rMS-RPBEl run on tetragonal ordered La2FeAl0.5Ga0.5C (I4/mmm) (remark: doubtful: the cell and its end members may not have kept one structure) finished: energy of mixing from La2FeGaC and La2FeAlC in the P4/mmm structure = 1.566 meV/atom